1. monoclinic RbPuSnS3 in P2_1/m: r²SCAN+rVV10 E_VBM − E_VBM(opposite spin) 0.70 eV, opposite-spin conduction band edge above the CBM 0.16 eV
2. tetragonal Al2AmTe4 in P4/nbm: r²SCAN+rVV10 E_VBM − E_VBM(opposite spin) 1.41 eV, opposite-spin conduction band edge above the CBM 0.21 eV
3. RaCr(PO4)2 in C2/m: r²SCAN+U E_VBM − E_VBM(opposite spin) 0.45 eV, opposite-spin conduction band edge above the CBM 2.33 eV
4. Na6GaF12 in R-3: DFT-r2SCAN E_VBM − E_VBM(opposite spin) 0.02 eV, opposite-spin conduction band edge above the CBM 6.01 eV
5. RbTl2UCl8 in P2/m: r²SCAN+rVV10 E_VBM − E_VBM(opposite spin) 0.00 eV, opposite-spin conduction band edge above the CBM 0.29 eV
6. tetragonal ZrVO4 in I4_1md: r²SCAN+U E_VBM − E_VBM(opposite spin) 1.14 eV, opposite-spin conduction band edge above the CBM 0.85 eV
7. orthorhombic RbEuZrF7 in Cmcm: DFT-r2SCAN E_VBM − E_VBM(opposite spin) 6.38 eV, opposite-spin conduction band edge above the CBM 0.10 eV
8. monoclinic NaUCl6 in C2/m: r²SCAN+rVV10 E_VBM − E_VBM(opposite spin) 1.04 eV, opposite-spin conduction band edge above the CBM 0.28 eV
9. monoclinic Pu2ICl3 in C2/m: r²SCAN+U E_VBM − E_VBM(opposite spin) 4.00 eV, opposite-spin conduction band edge above the CBM 0.87 eV
10. C40H28MnN2O6 in P-1: r²SCAN+rVV10 E_VBM − E_VBM(opposite spin) 0.93 eV, opposite-spin conduction band edge above the CBM 0.04 eV
11. Sr2PuVO6 in P21/c: r²SCAN+U E_VBM − E_VBM(opposite spin) 1.59 eV, opposite-spin conduction band edge above the CBM 0.94 eV
12. triclinic SrLa2Co3O9 in P-1: r²SCAN+U E_VBM − E_VBM(opposite spin) 0.39 eV, opposite-spin conduction band edge above the CBM 0.35 eV